Simulation summary

According to r²SCAN, Ba2LaCu6 (P6/mmm) has a plasma frequency of 4.01 eV, a vF,rms of 4.71 ×10⁵ m/s, a bulk resistivity × electron mean free path of 15.8 ×10⁻¹⁶ Ω m², a minimum plasma energy ħω_p of 3.50 eV, a maximum plasma energy ħω_p of 4.24 eV and a resistivity scaling figure of merit ρλ for the best axis of 14.8 ×10⁻¹⁶ Ω m².

At the r²SCAN level, YPdZn (P-62m) shows a plasma frequency of 3.75 eV, a vF,rms of 3.71 ×10⁵ m/s, a bulk resistivity × electron mean free path of 14.7 ×10⁻¹⁶ Ω m², a minimum plasma energy ħω_p of 3.11 eV, a maximum plasma energy ħω_p of 4.77 eV and a resistivity scaling figure of merit ρλ for the best axis of 9.02 ×10⁻¹⁶ Ω m².

At the r²SCAN level, Ni2Ta9S6 (P-62m) shows a plasma frequency of 1.39 eV, a vF,rms of 1.94 ×10⁵ m/s, a bulk resistivity × electron mean free path of 53.3 ×10⁻¹⁶ Ω m², a minimum plasma energy ħω_p of 0.76 eV, a maximum plasma energy ħω_p of 2.16 eV and a resistivity scaling figure of merit ρλ for the best axis of 23.8 ×10⁻¹⁶ Ω m².

At the r²SCAN level, CoNi9Ge2 (P4/mmm) shows a plasma frequency of 2.73 eV, a vF,rms of 2.29 ×10⁵ m/s, a bulk resistivity × electron mean free path of 19.7 ×10⁻¹⁶ Ω m², a minimum plasma energy ħω_p of 2.25 eV, a maximum plasma energy ħω_p of 2.95 eV and a resistivity scaling figure of merit ρλ for the best axis of 17.2 ×10⁻¹⁶ Ω m².

According to r²SCAN, UCoAl4 (P-62m) has a plasma frequency of 1.55 eV, a vF,rms of 1.67 ×10⁵ m/s, a bulk resistivity × electron mean free path of 38.6 ×10⁻¹⁶ Ω m², a minimum plasma energy ħω_p of 1.41 eV, a maximum plasma energy ħω_p of 1.82 eV and a resistivity scaling figure of merit ρλ for the best axis of 28.2 ×10⁻¹⁶ Ω m².

At the r²SCAN level, Ti4CrSi3 (I4/mcm) shows a plasma frequency of 2.00 eV, a vF,rms of 2.09 ×10⁵ m/s, a bulk resistivity × electron mean free path of 27.9 ×10⁻¹⁶ Ω m², a minimum plasma energy ħω_p of 1.75 eV, a maximum plasma energy ħω_p of 2.43 eV and a resistivity scaling figure of merit ρλ for the best axis of 20.2 ×10⁻¹⁶ Ω m².

According to r²SCAN, Y6CAs2 (P21/c) has a plasma frequency of 1.25 eV, a vF,rms of 1.90 ×10⁵ m/s, a bulk resistivity × electron mean free path of 65.6 ×10⁻¹⁶ Ω m², a minimum plasma energy ħω_p of 1.18 eV, a maximum plasma energy ħω_p of 1.37 eV and a resistivity scaling figure of merit ρλ for the best axis of 50.7 ×10⁻¹⁶ Ω m².

According to r²SCAN, Sr2RuTaO6 (Fm-3m) has a plasma frequency of 2.25 eV, a vF,rms of 2.82 ×10⁵ m/s, a bulk resistivity × electron mean free path of 28.9 ×10⁻¹⁶ Ω m² and a spin polarization of the current of -100 %.

According to r²SCAN, YScRh (Pnma) has a plasma frequency of 1.94 eV, a vF,rms of 2.10 ×10⁵ m/s, a bulk resistivity × electron mean free path of 29.3 ×10⁻¹⁶ Ω m², a minimum plasma energy ħω_p of 1.61 eV, a maximum plasma energy ħω_p of 2.11 eV and a resistivity scaling figure of merit ρλ for the best axis of 25.0 ×10⁻¹⁶ Ω m².

At the r²SCAN level, Sr3Pd2Ga2 (Pbcm) shows a plasma frequency of 1.99 eV, a vF,rms of 2.57 ×10⁵ m/s, a bulk resistivity × electron mean free path of 36.1 ×10⁻¹⁶ Ω m², a minimum plasma energy ħω_p of 1.36 eV, a maximum plasma energy ħω_p of 2.56 eV and a resistivity scaling figure of merit ρλ for the best axis of 25.1 ×10⁻¹⁶ Ω m².

At the r²SCAN level, PdCuZnIn (F-43m) shows a plasma frequency of 8.78 eV, a vF,rms of 13.0 ×10⁵ m/s and a bulk resistivity × electron mean free path of 8.29 ×10⁻¹⁶ Ω m².

According to r²SCAN, TiFe2Pt3 (Pmmm) has a plasma frequency of 5.09 eV, a vF,rms of 5.55 ×10⁵ m/s, a bulk resistivity × electron mean free path of 11.5 ×10⁻¹⁶ Ω m², a minimum plasma energy ħω_p of 3.65 eV, a maximum plasma energy ħω_p of 5.78 eV and a resistivity scaling figure of merit ρλ for the best axis of 8.35 ×10⁻¹⁶ Ω m².